Calculated properties

NbNiB3 (Cmcm), compare: mixture by LDA => calculated band gap in LDA 0.00 eV
Ta2CuGa3 (P63/mmc), compare: mixture by LDA => calculated band gap in LDA 0.00 eV
rock-salt ZrN (Fm-3m), compare: structure by LDA => calculated band gap in LDA 0.00 eV [expt.: band gap = 0 eV (NaCl type, a metal, no gap)]
Ta<sub>3</sub>Cr<sub>3</sub>N (Fd-3m), compare: mixture by LDA => calculated band gap in LDA 0.00 eV
Cu2Sn (P4/nmm), compare: elements by LDA => calculated band gap in LDA 0.00 eV
bcc Ta, compare: structure by LDA => calculated band gap in LDA 0.00 eV [expt.: band gap = 0 eV (a metal, no gap)]
Ba<sub>2</sub>Co(PO<sub>4</sub>)<sub>2</sub> (P2<sub>1</sub>/c), compare: mixture by LDA => calculated band gap in LDA 0.08 eV